Compound  Symmetry  Case  Functional  Result
V5 Zn1  Cmmm, orthorhombic  -  LDA  DOS within ~0.4 eV of EF 1.134 states/eV per atom
Au1 Pd3  R-3m, rhombohedral  -  HSE06  DOS within ~0.4 eV of EF 0.847 states/eV per atom
V9Ti2Re  Cmmm  +2% biaxial strain in the (010) plane  HSE06  DOS within ~0.4 eV of EF 1.029 states/eV per atom; strain energy 6.475 meV per atom; mean in-plane stress σ∥ (positive = tensile) 2.965 GPa
YNbSe4  C2/c  +2% biaxial strain in the (010) plane  LDA  DOS within ~0.4 eV of EF 0.155 states/eV per atom
In1 O4 W1  P2_1/c, monoclinic  -3.6% [100] uniaxial strain  PBEsol  DOS within ~0.4 eV of EF 0.401 states/eV per atom; strain energy 6.465 meV per atom; uniaxial stress (+ tensile, − compressive) -4.682 GPa
Fe1 Sn4  I4/mmm, tetragonal  -  LDA+SOC  DOS within ~0.4 eV of EF 0.637 states/eV per atom
copper germanide  Pm-3m, cubic  -  HSE06  DOS within ~0.4 eV of EF 0.265 states/eV per atom
LaY2Cd3  P-3m1  -  PBEsol  DOS within ~0.4 eV of EF 1.012 states/eV per atom; excess enthalpy over a mechanical mixture of Pm-3m LaCd and Pm-3m YCd 19.74 meV per atom